First-principles data

- tetragonal IrCuLaGe2(100) surface [#119], 6.3 Å thin film: DFT-r2SCAN E_surf 1.2 J m⁻²
- YPtPdIn [F-43m], (110) surface, 9.5 Å film: PET-MAD-S 1.6 (machine-learned potential) E_surf 1.0 J m⁻²
- NiAs-type CoS [P63/mmc], (10-10) surface, 14.3 Å film: PET-OMAD-S (machine-learned potential) E_surf 0.6 J m⁻²
- Mg3ZnAl3 [P63/m], (10-10) surface, 13.7 Å film: PET-MAD-S 1.6 (machine-learned potential) E_surf 0.9 J m⁻²
- tetragonal Pd2Nb5(100) surface [#139], 6.6 Å thin film: PET-OMat-S (machine-learned potential) E_surf 2.2 J m⁻²
- monoclinic In3BiS6(010) surface [#11], 5.8 Å thin film: DFT-PBEsol E_surf 0.7 J m⁻²
- alpha-CV2(001) surface, 10.0 Å thin film: DFT-HSE06 (remark: doubtful: it includes the strain energy of another functional's geometry) E_surf 3.3 J m⁻²
- tetragonal PtCo2Si2(100) surface [#127], 9.9 Å thin film: PBEsol+SOC (remark: doubtful: it includes the strain energy of another functional's geometry) E_surf 2.3 J m⁻²
- orthorhombic Al2GaAs3(100) surface [#31], 6.0 Å thin film: DFT-r2SCAN E_surf 0.9 J m⁻²
- BaPdIn [P213], (110) surface, 10.1 Å film: r2SCAN+SOC E_surf 0.6 J m⁻²
- tetragonal PtCr(101) surface [#123], 10.8 Å thin film: DFT-PBEsol (remark: not the ground state; doubtful) E_surf 2.1 J m⁻²
- MgV2Rh3 [P4/mmm], (101) surface, 10.9 Å film: SevenNet-0 (machine-learned potential) E_surf 2.2 J m⁻²
- orthorhombic Mn2LaSiN(100) surface [#63], 3.8 Å thin film: r2SCAN+SOC (remark: not the ground state; doubtful: it includes the strain energy of another functional's geometry) E_surf 1.5 J m⁻²
- Mg4IrRh3 [R-3m], (10-10) surface, 3.8 Å film: SevenNet-l3i5 (machine-learned potential) E_surf 1.4 J m⁻²
- monoclinic CdCu2GeS3Se(010) surface [#8], 11.7 Å thin film: HSE03 (remark: doubtful: it includes the strain energy of another functional's geometry) E_surf 0.5 J m⁻²
- NaO2Cl [C2/c], (100) surface, 11.6 Å film: HISS (remark: doubtful: it includes the strain energy of another functional's geometry) E_surf 0.2 J m⁻²
- trigonal Te(0001) surface [#152], 7.9 Å thin film: DFT-PBEsol E_surf 0.7 J m⁻²
- tetragonal Ga4NPAs2(100) surface [#121], 8.0 Å thin film: DFT-r2SCAN E_surf 1.3 J m⁻²
- CaAlSi [I41md], (100) surface, 6.3 Å film: DFT-PBEsol E_surf 1.1 J m⁻²
- orthorhombic Sn2HfGeO8(100) surface [#65], 9.9 Å thin film: vdW-DF3-opt2 (remark: doubtful: it includes the strain energy of another functional's geometry) E_surf 1.3 J m⁻²
- monoclinic GaCa2GeAs(010) surface [#11], 8.3 Å thin film: HSE12 (remark: doubtful: it includes the strain energy of another functional's geometry) E_surf 0.8 J m⁻²
- L21 GaNi2Hf(110) surface, 6.4 Å thin film: AM05 (remark: doubtful: it includes the strain energy of another functional's geometry) E_surf 2.0 J m⁻²
- monoclinic Zn4Au2Mg3(010) surface [#12], 6.4 Å thin film: DFT-HSE06 (remark: doubtful: it includes the strain energy of another functional's geometry) E_surf 0.9 J m⁻²
- monoclinic VTa2O6(010) surface [#12], 5.6 Å thin film: r2SCAN+rVV10 E_surf 1.4 J m⁻²